First-principles data

According to HISS, Si on Ga's site with added H near the interface of Si3N4 on the polar faces of GaN (5.9 Å into the GaN from its (0001) gallium-face interface with Si3N4 (interface 1)) (remark: one site in one model; shallow levels aren't counted; the passivant doesn't stay bonded at the defect) has a stable charge state q at E_F = E_V (GaN) of 2 e and a thermodynamically stable charge state at E_F = E_CBM in GaN of 0.00 e.

At the DD-RSH-CAM level, In-site Bi in zinc blende InSb [F-43m] (remark: an unsure finite-size correction; spin-orbit coupling matters here, and is left out; a lower state may be missing; this method missed its lab check) shows a (+/0) CTL above the VBM of 0.37 eV and a (+/0) CTL below the CBM of 0.07 eV.

According to LAK on r²SCAN geometries, an O atom (bonded to 2 In and 2 Ga at 1.88 to 2.36 Å) in a-In-Ga-O (cation ratio In:Ga = 1:1) (no defects, quench #6) (remark: such values missed their lab check; a learned potential made the glass) has a ¹⁷O C_Q of 2.79 MHz.

According to rev-vdW-DF2, atomic H adsorbed on Ru(10-15) precovered with 5.9 Si per nm² (1.35 nm² cell) has a nearest-neighbour H_ads–Ru_surf distance of 1.84 Å.

According to r²SCAN with semicore states, an In atom (bonded to 5 O at 2.02 to 2.26 Å) in amorphous multicomponent oxide with In, Ga and Zn cations in a mole ratio of 5:1:3 (no defects, quench #5) (remark: such values missed their lab check, which had only other elements; a learned potential made the glass) has a ¹¹⁵In C_Q of -158 MHz.

At the r²SCAN+rVV10 level, antipolar orthorhombic (Pbca) ZrO2 with Y on 3.12% of the cation sites and Cl on 1.56% of the anion sites (stress-free, one quasi-random Zr31YO63Cl cell) (remark: not checked against measurements) shows a total energy relative to the ferroelectric orthorhombic phase (Pca21) of -15.8 meV per formula unit.

According to DFT (r2SCAN), interstitial Au diffusion in trigonal Nb2N [P-31m] has a Q_B(Au, TS) from Bader charge analysis of -1.05 e, a magnetic moment of Au at the transition state of 0 μB, a transition-state relaxation volume of 20.1 Å^3, a minimum Au-Nb distance at the transition state of 2.35 Å and a minimum Au-N distance at the transition state of 2.76 Å.

According to DD-PBE0 on HSE06 geometries, a substitutional Sn atom neighboring a substitutional Au atom in Si-I (charge +1, spin 1, about C3v symmetry, nucleus: Si with 3 Si at 2.34 to 2.37 Å and 1 Sn at 2.54 Å, 4.24 Å from the atom with the most spin, mean of 3 alike) (remark: the ground state is unsure) has an atomic spin population (Voronoi partitioning) of 0.023 electrons.

According to DFT (r2SCAN), Ge-for-Rh substitution at the Σ5 (310)[001] symmetric tilt grain boundary in RhAl of CsCl type (areal solute density 1/0.84 nm⁻²) (remark: not checked against measurements) has a ΔW_sep per solute atom (Rice-Wang), solute at the most stable site of either fracture surface, negative for embrittlement of -2.37 eV, a Δ(2γ_int), solute at its most stable site on either fracture surface of -0.45 J/m² and a ΔE_seg,surf vs substitutional site in bulk RhAl, most stable site on either fracture surface, negative if bound of -4.61 eV.

At the ωB97M-V/SMD//B3LYP-D4 level, aqueous-phase scission of the zirconium–oxygen bond in Zr(OH)2F-OZr(OH)3 (a molecular model for ZrO2) by H2O2 (whose oxygen–oxygen bond stays intact) (explicit solvation by 3 further H2O, 1 mol dm⁻³ etchant, mechanism in which the metal first coordinates the new ligand) (remark: this method missed its lab check; the change with temperature is unreliable; the metal has fewer neighbors than in many solids, so may react far more easily than its film; the metal may hold too few waters; ωB97M-V's barriers on metals are below measured ones; forms with a further bridge, which can be much lower, were left out) shows a Gibbs energy of activation at 80 °C taken as the largest increase from the reactants or any preceding minimum of 58.9 kJ/mol and a log10 of the per-bond transition state theory rate in s⁻¹ at 80 °C in 1 M etchant of 4.2.

At the rev-vdW-DF2 level, the reaction Ru(Me-amd)2(CO)2* → Ru(Me-amd)2(CO)* + CO* on Al-terminated RuAl(100) precovered with 14.9 Al per nm² (1.61 nm² cell, Me-amd: N,N'-dimethylacetamidinate) (remark: this method missed its lab check on clean surfaces' barriers; the saddle has no imaginary mode on a rigid slab; the surface itself rearranges; the layer is metastable; an earlier saddle may be higher) shows an E_TS relative to the gas-phase reactant of -1.37 eV.

According to r²SCAN with semicore states, a Ga atom (bonded to 4 O at 1.81 to 1.94 Å) in a-Ga-Zn-O (cation ratio Ga:Zn = 2:1) (no defects, quench #3) (remark: such values missed their lab check; a learned potential made the glass) has a ⁷¹Ga quadrupole coupling constant (C_Q) of 17.2 MHz.

According to B3LYP-D4/C-PCM, the first transition state in the aqueous cleavage of the Si-C bond of Si(OH)3-CF3 (a cluster model of a low-k film, as made or after a plasma) by acid hydrolysis with H3O⁺ (3 further explicit waters, etchant at 1 mol/L, associative path; at this point: Si-O forms and H transfer) has a Si-C bond distance (bond to the leaving group) of 1.975 Å, an abs(ν_imag) of 89 cm^-1, a Si···O distance for the bond being formed of 1.983 Å and an angle between the forming bond and the leaving-group bond of 81 deg.

At the HSE06 on r²SCAN+rVV10 geometries level, a free-standing (100) film of 6 cation layers cut from cubic (Fm-3m) HfO2 (with 1 H2O taken up on each face per 25 Å² cell) (remark: not checked against measurements; the film left that phase as it relaxed, and what it became depends on the search) shows a slab energy in excess of the bulk crystal and free H2O at 0 K, divided by the total area of both surfaces of -0.159 J/m² and an energy with respect to the bulk monoclinic (P21/c) phase and isolated H2O at 0 K of 195.1 meV per cation.

According to PW6B95-D3(BJ)//ωB97X-D3(BJ), the oxidative addition IrH(CO)3(g) + SiH2Cl2(g) → IrH(SiH2Cl)Cl(CO)3(g) (remark: the same calculation in ωB97M-V missed its lab check on transition metals' reaction enthalpies) has an enthalpy change from reactants to products at 298 K of -29.1 kJ/mol.

According to PBEsol on r²SCAN geometries, vacancy-mediated Ru diffusion in cubic AlNi [Pm-3m] (begun from Ru on an Al site and an Al vacancy, lowest pair configuration with Ru relocated to an Ni site) (remark: not checked against measurements; a lower, disordered structure isn't counted) has a solute–vacancy binding energy (positive = attractive) of 0.26 eV.